Calculated properties

* trigonal HgTe (P3221, no. 154): r2SCAN+rVV10 heat capacity per unit mass at constant volume and 298 K 0.149 J/g·K
* cubic In2Sn2O7 (Fd-3m, no. 227): DFT-r2SCAN (remark: has imaginary modes) most negative vibrational frequency of the lattice -100 cm^-1, ω_max 805 cm^-1
* La2CoAlO6 (R-3): r2SCAN+U ω_max 761 cm^-1, mean phonon frequency 358 cm^-1, first-moment Debye temperature 687 K, width of the largest phonon bandgap 28 cm^-1, zero-point energy 66.6 meV/atom, heat capacity per unit mass at constant volume and 298 K 0.415 J/g·K
* orthorhombic Ca2ZnSb2 (Ibam, no. 72), T = 300 K: r2SCAN+rVV10 κL along a in a single 100 nm grain 1.2 W/(m·K), intragrain lattice thermal conductivity along b for a grain size of 100 nm 1.0 W/(m·K), intragrain lattice thermal conductivity along c for a grain size of 100 nm 1.5 W/(m·K)
* triclinic Cu3(PO4)2 (P-1, no. 2): DFT-r2SCAN (remark: without LO-TO splitting) highest phonon wavenumber at q = 0 (without LO–TO splitting) 1098 cm^-1
* tetragonal Cu2MgSnTe4 (I-42m, no. 121), T = 300 K: r2SCAN+rVV10 cubic anharmonic force as a percentage of the harmonic force at classical thermal displacements 22, four-phonon share of heat-carrying phonon scattering in per cent 19, wave-like tunneling share of κL in percent 1
* ramsdellite TiO2 (Pnma), holes: r2SCAN + spin-orbit coupling Seebeck coefficient at 600 K and a carrier concentration of 1e+18 cm⁻³ 727 uV/K, Seebeck coefficient at 600 K and a carrier concentration of 1e+19 cm⁻³ 529 uV/K, Seebeck coefficient at 600 K and a carrier concentration of 1e+20 cm⁻³ 333 uV/K, Seebeck coefficient at 600 K and a carrier concentration of 1e+21 cm⁻³ 157 uV/K
* orthorhombic CaSn4Te5 (Immm, no. 71), valence-band holes: HSE06 + spin-orbit coupling largest ratio of power factor to scattering time at 300 K 16 ×10¹⁰ W/(m K² s), largest ratio of power factor to scattering time at 600 K 42 ×10¹⁰ W/(m K² s), largest ratio of power factor to scattering time at 900 K 67 ×10¹⁰ W/(m K² s)
* tetragonal Ga2GeTe (I-42d, no. 122), electron transport: r2SCAN + spin-orbit coupling (remark: The undoped crystal's own electrons and holes change the coefficient by 10 μV/K or more up to 10¹⁸ per cm³ at 900 K, and the second set's often at heavier doping and lower temperature too. Those values hang on the gap, and on giving electrons and holes the same relaxation time. r2SCAN usually makes a gap too narrow. HSE06 gives these bands a gap of 1.00 eV) Seebeck coefficient at 900 K and a carrier concentration of 1e+18 cm⁻³ -481 uV/K, Seebeck coefficient at 900 K and a carrier concentration of 1e+19 cm⁻³ -368 uV/K, Seebeck coefficient at 900 K and a carrier concentration of 1e+20 cm⁻³ -213 uV/K
* cubic HoP (Fm-3m, no. 225): r2SCAN + spin-orbit coupling (remark: The undoped crystal's own electrons and holes change the coefficient by 10 μV/K or more up to 10²⁰ per cm³ at 300 K, up to 10²¹ at 600 K and up to 10²¹ at 900 K, and the second set's often at heavier doping and lower temperature too. Those values, of which some even have their sign reversed, hang on the overlap, and on giving electrons and holes the same relaxation time. r2SCAN can close a real gap. In the DFT code and without spin-orbit coupling, HSE06 gives these bands no gap) intrinsic charge-carrier density (ni, 300 K) 3.2e+20 cm⁻³, intrinsic charge-carrier density (ni, 600 K) 3.4e+20 cm⁻³, intrinsic charge-carrier density (ni, 900 K) 3.7e+20 cm⁻³
* tetragonal CrNbO4 (I41md, no. 109), T = 600 K: r2SCAN+U cutoff frequency for 50% of the phonon heat transport 92 cm^-1, cutoff frequency for 90% of the phonon heat transport 282 cm^-1
* orthorhombic BaZn2Si2O7 (Cmcm, no. 63), electron transport: r2SCAN + spin-orbit coupling largest ratio of power factor to scattering time at 300 K 2.7 ×10¹⁰ W/(m K² s), largest ratio of power factor to scattering time at 600 K 7.5 ×10¹⁰ W/(m K² s), largest ratio of power factor to scattering time at 900 K 14 ×10¹⁰ W/(m K² s)
* CsRbZnBr4 (P21/m): r2SCAN+rVV10 phonon free energy at 50 K 14 meV/atom, phonon free energy at 100 K 4 meV/atom, phonon free energy at 200 K -32 meV/atom, phonon free energy at 298 K -80 meV/atom, phonon free energy at 600 K -271 meV/atom, phonon free energy at 1000 K -584 meV/atom
* orthorhombic SrGaAs (Pnma, no. 62): r2SCAN+rVV10 volume per atom 25.6 Å³ per atom
* tetragonal BaSrTiO4 (I4mm, no. 107), valence-band holes: HSE06 + spin-orbit coupling Seebeck coefficient at 900 K and a carrier concentration of 1e+18 cm⁻³ 848 uV/K, Seebeck coefficient at 900 K and a carrier concentration of 1e+19 cm⁻³ 649 uV/K, Seebeck coefficient at 900 K and a carrier concentration of 1e+20 cm⁻³ 451 uV/K, Seebeck coefficient at 900 K and a carrier concentration of 1e+21 cm⁻³ 256 uV/K
* monoclinic Pd5Se4 (P21/c, no. 14): DFT-PBEsol bulk resistivity at room temperature 38.0 μΩ·cm